| compound | space group | case | theory | result | observed |
|---|---|---|---|---|---|
| hexagonal TaPI | No. 187 | 5% unlike-species pairs, P-6m2 ordering | r2SCAN+D3(BJ) | D_calc 8.031 g/cm^3; nearest-neighbor distance averaged over all atoms 2.634 angstrom; lattice parameter along the a axis 3.536 angstrom; unit cell dimension c 25.89 angstrom | - |
| tetragonal SrAu2S4 | No. 88 | - | LDA | D_calc 6.791 g/cm^3; nearest-neighbor distance averaged over all atoms 2.425 angstrom; lattice parameter along the a axis 7.077 angstrom; unit cell dimension c 11.91 angstrom; average distance from the S site to its 2 nearest neighbors 2.339 angstrom | - |
| trigonal titanium dioxide | No. 154 | - | PBEsol | D_calc 2.244 g/cm^3; nearest-neighbor distance averaged over all atoms 1.808 angstrom; lattice parameter along the a axis 5.712 angstrom; unit cell dimension c 6.273 angstrom; average distance from the Ti site to its 4 nearest neighbors 1.808 angstrom | TiO2 (phase not stated): density 4.25 g/cm³ (theoretical density) |
| Al2TeSe | R3m | - | r2SCAN+D3(BJ) | D_calc 3.864 g/cm^3; nearest-neighbor distance averaged over all atoms 2.546 angstrom; lattice parameter along the a axis 3.914 angstrom; unit cell dimension c 25.31 angstrom; average distance from the Al site to its 4 nearest neighbors 2.562 angstrom | - |